We ran DFT-r2SCAN on Ba$_2$Pd$_3$As$_5$ in Ibam, #72 and found that its ΔE$_f$ is -0.74 eV per atom.